Simulation summary

According to r²SCAN+rVV10, Mn2VS4 (P2/m, monoclinic) has a ρ_calc of 3.97 g/cc, a decomposition energy (negative if stable) of 15 meV atom⁻¹, an atomisation energy per atom of 4.53 eV/atom and an electronic density of states at the Fermi level N(EF) of 0.16 per eV per atom.
At the r²SCAN+rVV10 level, aluminium sulphide (P-31m, trigonal) (no spin) shows a ρ_calc of 2.44 g/cc and an atomisation energy per atom of 4.56 eV/atom. Experimentally, Al2S3 (P61) has a cohesive energy of 4.59 eV per atom (heats of formation). Experimentally, Al2S3 (wurtzite) has a density of 2550 kg/m³.
According to r2SCAN, Cu2HfO3 (C2/m, monoclinic) has a ρ_calc of 7.44 g/cc, a decomposition energy (negative if stable) of 161 meV atom⁻¹ and an atomisation energy per atom of 5.78 eV/atom.
At the r2SCAN level, Sr3AlWN5 (P-1) shows a ρ_calc of 5.50 g/cc, a decomposition energy (negative if stable) of 33 meV atom⁻¹ and an atomisation energy per atom of 5.33 eV/atom.
According to r²SCAN+rVV10, Bi3O2SeSCl (P4/nmm, tetragonal) has a ρ_calc of 7.89 g/cc, a decomposition energy (negative if stable) of 17 meV atom⁻¹ and an atomisation energy per atom of 3.59 eV/atom.
At the r2SCAN level, Gd2TaO5 (Cm) shows a ρ_calc of 8.53 g/cc, a decomposition energy (negative if stable) of 92 meV atom⁻¹ and an atomisation energy per atom of 7.21 eV/atom.
At the r2SCAN level, Cs2KMnH6 (I4/mmm) shows a ρ_calc of 3.32 g/cc, a decomposition energy (negative if stable) of 22 meV atom⁻¹, an atomisation energy per atom of 2.17 eV/atom and an electronic density of states at the Fermi level N(EF) of 0.02 per eV per atom.
At the r2SCAN level, YNiC2 (P4/nmm, tetragonal) shows a ρ_calc of 6.18 g/cc, an atomisation energy per atom of 6.32 eV/atom and an electronic density of states at the Fermi level N(EF) of 0.416 per eV per atom.